Calculated properties

Crystal & System & Method & Remark & Saturated surface coverage, with filling stopped when sites run out or the energy gain per further molecule is more than 0.5 eV below that of the first [molecules per nm²] \\
\hline
amorphous WO$_{3}$ surface bearing 4.1 OH groups per square nanometer, a model of the native oxide on W metal & inhibitor layer of trimethoxy(propyl)silane (bound by Si(nPr)(OMe)3 + H* → SiC5H13O2* + CH4O), A = 1.46 nm² per cell & r2SCAN+rVV10 & this method missed its lab check on layers' densities and losses; one patch of a glass that a learned potential made & 2.0 \\